compound; symmetry; system; theory; remark; surface energy per unit area [J m-2]; experiment
orthorhombic tridymite (silica); No. 20; (110) slab, 4.4 Å film; MACE-MPA-0 (machine-learned potential); -; 0.6; SiO2 (amorphous): mean surface energy 0.26 J/m² (296 K, total surface energy (enthalpy), heat of solution)
zinc-blende cadmium selenide; No. 216; (110) slab, 11.0 Å film; SevenNet-l3i5 (machine-learned potential); -; 0.3; -
tetragonal Ru₂LaSi₂; No. 139; (100) slab, 6.3 Å film; PET-MAD-S 1.6 (machine-learned potential); -; 2.1; -
orthorhombic ordered PtGe₀.₅Si₀.₅; No. 31; (100) slab, 7.3 Å film; PET-OMat-S (machine-learned potential); -; 1.2; -
orthorhombic nickel monosilicide (NiSi); No. 59; (001) slab, 4.7 Å film; DFT (PBEsol); -; 1.9; -
tetragonal CuLiS; No. 131; (101) slab, 6.4 Å film; DFT (r2SCAN); -; 0.3; -
hexagonal CoMn; No. 187; (11-20) slab, 8.5 Å film; DFT (PBE); doubtful: it includes the strain energy of another functional's geometry; 3.4; -
zinc-blende GaP; F-43m; (110) surface, 11.7 Å film; DFT (PBEsol); doubtful: it includes the strain energy of another functional's geometry; 0.9; surface energy 0.94 J/m² ((110) face, fracture energy, fracture experiments)
rhombohedral scandium aluminate (ScAlO₃); No. 161; (11-20) slab, 5.1 Å film; DFT (PBEsol); doubtful: it includes the strain energy of another functional's geometry; 1.7; -
orthorhombic Zn₂CdMgO₄; No. 38; (110) slab, 7.7 Å film; DFT (PBE); -; 1.0; -
tetragonal niobium nitride (NbN); No. 109; (110) slab, 7.1 Å film; MACE-MPA-0+D3(BJ) (machine-learned potential); -; 3.3; -
orthorhombic VTaN₂; No. 44; (100) slab, 7.1 Å film; r2SCAN+rVV10; doubtful: it includes the strain energy of another functional's geometry; 3.8; -